Task: estimate the r2SCAN meta-GGA result for cubic Si (Fd3̄m) (constant hydrostatic P = 8 GPa, tension ∥ [111], other σij relaxed, σ and ε referenced to the state under P alone) (remark: on a k-mesh that may miss the band edges).
Answer: computed bandgap under a tensile strain of 27.5% 0.00 eV